Calculated properties

LaMg3As3 (space group R-3, no. 148), at T = 300 K; r2SCAN+rVV10; lattice thermal conductivity 4.2 W/(m K); isotopically pure lattice thermal conductivity 4.2 W/(m K); lattice thermal conductivity in 100 nm grains 2.4 W/(m K); lattice thermal diffusivity 2.8 mm²/s; isochoric heat capacity 1.51 MJ/(m³ K); heat capacity weighted anharmonic linewidth percent of frequency 1.1